Compound; Symmetry; Method; Result
PbY2O4; No. 227; r²SCAN; formation energy from the elements -3.0 eV per atom
Bi2ScAlO6; R3; r²SCAN; "hydrostatic piezoelectric charge coefficient 32.1 pC/N; lowest principal piezoelectric d coefficient (E ∥ polar axis) 6.3 pC/N; largest shear component of the piezoelectric tensor dij 121.9 pC/N; maximum thickness-shear mode (TSM) coupling k² 44.3 %"